Relaxed structures from a DFT study of the aqueous cleavage of the Hf-N bond of Hf(OH)3-NHHf(OH)3 (a cluster model of the oxidised surface of a nitride of Hf) by OH⁻; 3 further explicit waters, hydrolysis

They can include metastable forms and fragments. Learned potentials proposed many of the starting structures.

The products' complex (14 H, 2 Hf, 1 N and 10 O atoms, charge -1, singlet), relaxed in B3LYP-D4 in a continuum of water:
27
pbc="F F F"
O 1.571 0.334 -0.648
Hf 0.222 2.03 0.088
O -1.252 0.86 -0.62
O 0.084 1.194 1.981
N 0.549 2.74 -2.191
Hf -0.842 -2.671 0.632
O -1.814 -1.855 -1.001
O 0.898 -2.117 -0.451
O -2.58 -3.491 1.365
O -0.581 -1.448 2.185
O 0.094 -4.501 0.773
O 2.039 2.922 0.448
O -0.895 3.708 0.341
H 2.508 0.389 -0.409
H -1.444 -0.08 -0.822
H 0.726 1.452 2.657
H 1.155 2.098 -2.708
H -2.779 -1.926 -1.006
H 1.697 -2.653 -0.359
H -3.027 -4.281 1.034
H -0.324 -0.493 2.118
H 2.943 2.606 0.328
H -0.376 -5.193 1.259
H -0.331 2.792 -2.711
H 1.3 -0.659 -0.57
H 0.982 3.665 -2.258
H -0.524 4.577 0.546

The reactants' complex (14 H, 2 Hf, 1 N and 10 O atoms, charge -1, singlet), relaxed in B3LYP-D4 in a continuum of water:
27
pbc="F F F"
O -2.723 2.405 -0.372
Hf -0.896 1.757 -0.999
O 0.27 2.153 0.745
O 1.079 0.863 -1.79
N -1.173 -0.213 0.159
Hf 0.289 -1.862 0.767
O -0.788 -3.475 0.143
O 1.044 -1.598 -1.204
O 1.967 -2.835 1.418
O 1.494 0.014 1.365
O -0.618 -1.793 2.63
O -1.592 0.9 -2.725
O -0.326 3.574 -1.754
H -3.391 1.814 0.002
H 0.838 2.935 0.725
H 1.859 1.249 -1.363
H -1.926 -0.702 -0.338
H -1.368 -3.946 0.756
H 1.814 -2.11 -1.487
H 2.797 -2.419 1.685
H 1.802 0.043 2.282
H 1.13 -0.152 -1.599
H -0.204 -2.209 3.398
H -1.051 0.389 -3.341
H 1.041 0.92 1.166
H -1.602 0.073 1.045
H 0.234 4.227 -1.315
